DFT results

Q: What does r2SCAN+rVV10 give for PaHgCsCl6 (space group P-31c)?
A: The formation energy is -1.96 eV/atom.

Q: What does r2SCAN+U give for MoGa2InO6 (space group C2/c)?
A: The elastic constant (C11) is 219 GPa, the elastic constant (C12) is 137 GPa, the elastic constant (C13) is 123 GPa, the elastic constant (C22) is 245 GPa, the elastic constant (C23) is 136 GPa and the elastic constant (C33) is 299 GPa.

Q: What does r²SCAN give for Cu2Ni9Nb (space group P4/mmm)?
A: The bulk modulus is 212 GPa.

Task: estimate the r²SCAN result for Ga2Ag3Ba (space group Cmcm).
Answer: resistivity times mean free path along worst axis 26.1 ×10⁻¹⁶ Ω m²

Task: estimate the r²SCAN result for PdPaSi (space group P3m1).
Answer: electrons per atom (filled shells, Pa 6d) 3.1, band centre from the Fermi level (filled shells, Pa 6d) -2.94 eV, electrons per atom (filled shells, Pa 5f) 1.6, band centre from the Fermi level (filled shells, Pa 5f) -1.22 eV, electrons per atom (filled shells, Pd 4d) 9.0 and band centre from the Fermi level (filled shells, Pd 4d) -4.34 eV

Q: What does r2SCAN+rVV10 give for ZnCaSrSb2 (space group Cmc21)?
A: The electrons per atom (filled shells, Zn 3d) is 10, the band centre from the valence band top (filled shells, Zn 3d) is -7.51 eV, the electrons per atom (filled shells, Sb 5s) is 1.8, the band centre from the valence band top (filled shells, Sb 5s) is -9.24 eV, the electrons per atom (filled shells, Sb 5p) is 4.8 and the band centre from the valence band top (filled shells, Sb 5p) is -2.16 eV.

Task: estimate the r2SCAN+rVV10 result for TaCuAg2Te4 (space group P-42m).
Answer: bulk modulus 27 GPa

Task: estimate the r²SCAN result for InWNb14 (space group P4/mmm).
Answer: mean Bader charge (Nb) 0.12 e, mean Bader charge (W) -0.94 e and mean Bader charge (In) -0.77 e

Task: estimate the r²SCAN result for InRuLa5 (space group P4/mmm).
Answer: mean Bader basin volume (La) 28.2 Å³, mean Bader basin volume (Ru) 32.3 Å³ and mean Bader basin volume (In) 42.3 Å³

Q: What does r²SCAN give for AuCsC2 (space group P4/mmm)?
A: The mean electron effective mass is 0.43 m_e.

Q: What does r²SCAN give for Ca3Rh2Ge4 (space group C2/m)?
A: The bulk modulus is 73 GPa.

Task: estimate the HSE06 result for Np2Cl8F (space group P-1).
Answer: computed band gap 0.22 eV

Q: What does r2SCAN+rVV10 give for InSrBr2Cl (space group P21/m)?
A: The electron density of states mass is 1.8 m_e, the effective density of conduction states at 300 K is 6.1e+19 per cm³, the distance to the next conduction band is 0.75 eV, the hole mass is 6.3 m_e, the hole density of states mass is 7.2 m_e and the effective density of valence states at 300 K is 4.9e+20 per cm³.

Task: estimate the r²SCAN result for Ga8InAg6 (space group R-3).
Answer: shear modulus 12.6 GPa, Young's modulus 35.7 GPa, Poisson ratio 0.42, density 7.97 g/cm³, hydrostatic bulk modulus 71.8 GPa and universal anisotropy index 2.2

Q: What does r²SCAN give for Re4Si7 (space group Cm)?
A: The hole mass (along [10−1]) is 0.22 m_e, the hole mass (along b) is 0.24 m_e and the hole mass (at 20° from the normal to the ab plane) is 14 m_e.

Task: estimate the r²SCAN result for GaRhLaCa (space group Amm2).
Answer: mean Bader basin volume (Ca) 15.4 Å³, mean Bader basin volume (La) 25.1 Å³, mean Bader basin volume (Rh) 29.9 Å³ and mean Bader basin volume (Ga) 29.1 Å³

Task: estimate the r2SCAN+U+rVV10 result for VBiCsCl6 (space group P312).
Answer: formation energy -1.56 eV/atom

Task: estimate the r²SCAN result for Rh5Zr4Y (space group P4/mmm).
Answer: interband ε2 (0.5 eV) 109, interband ε2 (0.75 eV) 44, interband ε2 (1 eV) 25, interband ε2 (1.25 eV) 19, interband ε2 (1.5 eV) 15 and interband ε2 (2 eV) 12

Task: estimate the r²SCAN result for Y10Ga3Te3 (space group P-62m).
Answer: shear modulus 40.3 GPa, Young's modulus 100 GPa, Poisson ratio 0.24, density 5.75 g/cm³, hydrostatic bulk modulus 64.6 GPa and universal anisotropy index 0.06

Task: estimate the r2SCAN+rVV10 shifted to the HSE06 gap result for Na2MgSn2Se6 (space group C2/m).
Answer: refractive index at long wavelengths 2.61, electronic permittivity 6.79, refractive index at 589 nm 3.03, birefringence at long wavelengths 0.221, birefringence at 589 nm 0.499 and onset of direct absorption at 1 per μm 2.05 eV

Task: estimate the r²SCAN result for In2Zn4Ba3 (space group C2/m).
Answer: states at the Fermi level per eV per atom of its element (Ba 5d) 0.89, states at the Fermi level per eV per atom of its element (Zn 3d) 0.008, states at the Fermi level per eV per atom of its element (In 5s) 0.034 and states at the Fermi level per eV per atom of its element (In 5p) 1.08

Task: estimate the r²SCAN result for Zn8Y (space group I4/mmm).
Answer: absorption of a small sphere in water (400 to 700 nm) 9.7 μm²/μm³ and absorption of a small sphere in water (700 to 1350 nm) 2.2 μm²/μm³

Q: What does r2SCAN+rVV10 give for PaAt4 (space group C2/m)?
A: The net magnetic moment is 0.00 μB/atom.

Task: estimate the r2SCAN+U result for K4Cu3MgF12 (space group Cmmm).
Answer: formation energy -2.69 eV/atom